When an unsupported (101) thin film of polar orthorhombic HfO2 (space group Pmn21) with a thickness of 2 metal-atom layers (indexed on a 3.4 × 5.1 × 3.8 Å cell, bare, faces named by its polarization as cut) is calculated with PBEsol on r2SCAN+rVV10 geometries (remark: not checked against measurements; the film left that phase as it relaxed, and what it became depends on the search), the slab energy in excess of the bulk crystal divided by the total area of both surfaces is 1.305 J/m², the relative energy ΔE referenced to monoclinic P21/c bulk is 1179.4 meV per cation and the electron potential energy in vacuum outside the positive polar surface minus that outside the negative one is 0.00 eV.

When a free-standing (110) film of 3 cation layers cut from polar orthorhombic (Pca21) ZrO2 (polar axis c, bare) is calculated with LDA on r2SCAN+rVV10 geometries (remark: not checked against measurements; the film left that phase as it relaxed, and what it became depends on the search), the slab energy in excess of the bulk crystal divided by the total area of both surfaces is 1.723 J/m², the relative energy ΔE referenced to monoclinic P21/c bulk is 1372.5 meV per cation and the absolute value of the vacuum-level discontinuity across the film is 0.00 eV.

We ran r2SCAN on r2SCAN+rVV10 geometries on a free-standing (100) film of 6 cation layers cut from tetragonal (P42/nmc) Hf0.5Zr0.5O2 (indexed on a 3.6 × 3.6 × 5.2 Å cell, Hf and Zr in alternate planes, bare) (remark: not checked against measurements; the film left that phase as it relaxed, and what it became depends on the search) and found that its slab energy in excess of the bulk crystal divided by the total area of both surfaces is 1.288 J/m², its relative energy ΔE referenced to monoclinic P21/c bulk is 610.8 meV per cation and its absolute value of the vacuum-level discontinuity across the film is 0.00 eV.

We ran one-shot HSE06 on r2SCAN+rVV10 orbitals and geometries on a freestanding (0001)-oriented film of wurtzite AlN (P63mc, 6 cation layers thick) (2×2 cell, with 2 × (Cl⁻ added on the positive face and H⁺ added on the negative face) per 33 Å² cell) (remark: not checked against measurements; includes the effect of the field from its faces' net charge) and found that its slab energy in excess of the bulk crystal and free HCl at 0 K, divided by the total area of both surfaces is 0.897 J/m² and its energy above the bulk hexagonal wurtzite phase (P63mc) plus free HCl at 0 K is 155.6 meV per cation.

When a freestanding (10-10)-oriented film of wurtzite GaN (P63mc, 2 cation layers thick) (bare) is calculated with LDA on r2SCAN+rVV10 geometries (remark: not checked against measurements; the film left that phase as it relaxed, and what it became depends on the search), the slab energy in excess of the bulk crystal divided by the total area of both surfaces is 1.665 J/m², the energy relative to bulk wurtzite (P63mc) is 858.5 meV per cation and the absolute value of the vacuum-level discontinuity across the film is 0.00 eV.